Simulation summary

compound & symmetry & case & method & remark & isotropic hyperfine coupling constant of ¹⁷⁷Hf [MHz] & ¹⁷⁷Hf anisotropic hyperfine parameter b (A∥ = a + 2b) [MHz] \\
\hline
m-HfO$_2$ & - & complex formed by S incorporated on the O sublattice and W incorporated on the Hf sublattice (SO–WHf), charge +1, spin 1/2, on the O site with 4 Hf at a mean 2.20 Å, about C1 symmetry, nucleus: Hf with 7 O at 2.03 to 2.25 Å, 3.27 Å from the atom with the most spin, mean of 2 alike & PBEsol on HSE06 geometries & hardly checked against measurements for such a metal; the isotropic part lacks core polarization & 9.92 & 0.84 \\
ordered Hf$_{0.5}$Zr$_{0.5}$O$_2$ & Pc & Au incorporated on the Hf sublattice (AuHf), polar orthorhombic phase, Hf and Zr in alternate (001) planes, charge 0, spin 1/2, about C1 symmetry, nucleus: Hf with 7 O at 2.05 to 2.25 Å, 4.56 Å from the atom with the most spin & DD-PBE0 on HSE06 geometries & hardly checked against measurements for such a metal; the isotropic part lacks core polarization & -2.12 & 0.41 \\